oxygen vacancy in Mo(110)/a-Al₂O₃/Mo(110) stack, amorphous Al₂O₃ region, 3.7 Å away from the last atomic plane of the electrode at interface 1, bonded to 3×Al, 8.9×10¹³ cm⁻²
functional: r2SCAN meta-GGA
remark: one site in one model
number of electrons donated to the metal gate by the defect, Bader partitioning: 0.84
shortest cross-vacancy Al-Al distance: 3.35 Å

H_O in the Ru(0001)/a-SiO₂/Ru(0001) stack with 1.1 excess O per nm², at interface 1, 1.3 Å away from the last atomic plane of the electrode, bonded to 1×Ru and 1×Si, 10.5×10¹³ cm⁻²
functional: HSE06 hybrid DFT
remark: one site in one model; the defect moves or rebonds away from this site; run without spin
number of electrons donated to the metal gate by the defect, Bader partitioning: 0.35
Bader charge on H: -0.26 e

N interstitial in a stack of monoclinic HfO₂(010) between two TiN(001) electrodes, 2.1 Å from the outermost electrode layer at interface 1, areal density 9.4×10¹³ cm⁻²
functional: DFT (PBEsol)
remark: one site in one model; the defect moves or rebonds away from this site
number of electrons donated to the metal gate by the defect, Bader partitioning: -1.29
Bader charge on N: -1.71 e

N on O's site in a stack of monoclinic HfO₂(001) between Ti₃AlC(001) electrodes, at interface 1, 1.7 Å away from the last atomic plane of the electrode, bonded to 2×Hf and 1×Ti, 7.5×10¹³ cm⁻²
functional: DFT (PBEsol)
remark: one site in one model; the defect moves or rebonds away from this site
number of electrons donated to the metal gate by the defect, Bader partitioning: -0.82
Bader charge on N: -1.93 e

La_Al substitution in the TiN(001)/amorphous Al₂O₃/TiN(001) sandwich, 3.0 Å from the electrode surface plane at interface 1, coordinated by 4 O, 8.6×10¹³ cm⁻²
functional: r2SCAN meta-GGA
remark: one site in one model
number of electrons donated to the metal gate by the defect, Bader partitioning: 0.00
d(La–O), shortest bond of the La atom: 2.21 Å
Bader charge on La: 2.11 e

an O vacancy in a stack of amorphous Al2O3 between W(110) electrodes, 7.2 Å from the electrode's outer plane at interface 1, in the amorphous Al2O3, at a site bonded to 3 Al, 8.8×10¹³ per cm²
functional: r2SCAN meta-GGA
remark: one site in one model; unstable Bader basins
number of electrons donated to the metal gate by the defect, Bader partitioning: 0.00

aluminum on hafnium's site in a stack of monoclinic HfO₂(010) sandwiched between W(110) electrodes, 3.0 Å from the electrode surface plane at interface 1, coordinated by 5 O, 9.4×10¹³ cm⁻²
functional: r2SCAN meta-GGA
remark: one site in one model
number of electrons donated to the metal gate by the defect, Bader partitioning: -0.49
d(Al–O), shortest bond of the Al atom: 1.82 Å
Bader charge on Al: 2.58 e

Cl on O's site in a stack of amorphous HfO2 and amorphous SiO2 between TiN(001) electrodes with 1.7 more O per nm², interface 1 (with the amorphous HfO₂), 2.4 Å from the electrode's outermost plane, site with 2 Hf + 1 Ti neighbours, 8.6×10¹³ per cm²
functional: DFT (PBEsol)
remark: one site in one model
number of electrons donated to the metal gate by the defect, Bader partitioning: 0.46
Bader charge on Cl: -0.66 e

O vacancy in an m-HfO₂(010) stack contacted on both sides by Pt(111) electrodes, at interface 1, 2.1 Å away from the last atomic plane of the electrode, bonded to 2×Hf and 1×Pt, 9.4×10¹³ cm⁻²
functional: LAK
remark: one site in one model; run without spin
number of electrons donated to the metal gate by the defect, Bader partitioning: 0.93

interstitial O in a stack of orthorhombic Hf0.5Zr0.5O2 between TiN(111) electrodes with 5.6 more O per nm², 1.5 Å from the electrode's outer plane at interface 2, 6.3×10¹³ per cm²
functional: r2SCAN meta-GGA
remark: one site in one model; the defect moves or rebonds away from this site
number of electrons donated to the metal gate by the defect, Bader partitioning: -0.61
d(O–Ti), shortest bond of the O atom: 2.01 Å
Bader charge on O: -1.35 e

O vacancy in a stack of orthorhombic Hf0.5Zr0.5O2 between W(001) electrodes with 6.0 more O per nm², at interface 1, 2.1 Å away from the last atomic plane of the electrode, bonded to 1×W and 2×Zr, 7.5×10¹³ cm⁻²
functional: HSE06 hybrid DFT
remark: one site in one model
number of electrons donated to the metal gate by the defect, Bader partitioning: 0.94

oxygen vacancy in Ru(0001)/a-Al₂O₃/Ru(0001) stack, at interface 2, 2.2 Å away from the last atomic plane of the electrode, bonded to 2×Al and 1×Ru, 10.5×10¹³ cm⁻²
functional: LAK
remark: one site in one model
number of electrons donated to the metal gate by the defect, Bader partitioning: 1.39